First-principles data

r²SCAN gives HfZr3Mo2Si4 [Amm2] a cell length a of 3.786 Å, a lattice parameter b of 9.479 Å, a lattice parameter c of 9.468 Å, a ρ of 7.394 g/cm3, a mean nearest-neighbour (NN) spacing of 2.556 Å and a min. Si–1NN distance of 2.406 Å.
GGA-PBEsol gives monoclinic CoNi2RhRu2 [No. 8] (at 8 GPa) an atomic volume of 11.7 Å3/atom.